First-principles data

compound	symmetry	case	functional	remark	result
TiSiTa₂C₄	#10	in the TiAlTa₂C₄ lattice	r²SCAN	-	electronic density of states near the Fermi level (within about 0.2 eV) 0.322 states/eV per atom
TiTaNb₂	#216	-	LDA	-	electronic density of states near the Fermi level (within about 0.2 eV) 1.719 states/eV per atom; mean magnitude of the group velocity on the Fermi surface 4.285 10⁵ m/s
Au2Br3Cl	Pm	at 2 GPa	HISS	doubtful: the run may have ended in a false, metastable or unconverged electronic or spin state	electronic density of states near the Fermi level (within about 0.2 eV) 0.599 states/eV per atom
Ag₂NiGeS₄	#82	-	AM05	-	electronic density of states near the Fermi level (within about 0.2 eV) 0.595 states/eV per atom; spin polarisation in the vicinity of the Fermi level -47.85 %; maximum atom-resolved spin moment 0.989 Bohr magnetons
Ti₂NbCu	#225	in the Ti₂NbPd lattice	r²SCAN+SOC	-	electronic density of states near the Fermi level (within about 0.2 eV) 0.941 states/eV per atom; mean magnitude of the group velocity on the Fermi surface 2.666 10⁵ m/s
Ba2ZnAl7	P-4m2	-	HSE03	doubtful	electronic density of states near the Fermi level (within about 0.2 eV) 0.262 states/eV per atom
Mg₄Cu₃Ga	#123	-	rev-vdW-DF2	-	electronic density of states near the Fermi level (within about 0.2 eV) 0.283 states/eV per atom
TaWCN	Pmm2	-	HSE	-	electronic density of states near the Fermi level (within about 0.2 eV) 0.048 states/eV per atom